hexagonal niobium disilicide (NbSi2) (P6_222, #180), aluminum-for-niobium substitution / r2SCAN / partial charge on aluminum from Bader analysis: 2.00 e / local magnetic moment on Al: 0 μ_B / defect relaxation volume: -0.6 Å³ / d_min(Al-Si): 2.61 Å / d_min(Al-Nb): 3.23 Å
clean α-Al2O3(0001), surface Al atom (bonded to 3 O, and to F of the adsorbate; 0.2 Å above the adsorbate-free surface's top heavy atom) beside intact adsorbed CH2F2, coverage 0.73 per nm² / r2SCAN on r2SCAN+rVV10 geometries / initial-state Bader charge of Al (no core hole): 2.48 e / Q_Bader of Al (final state, incl. core-hole charge): 2.98 e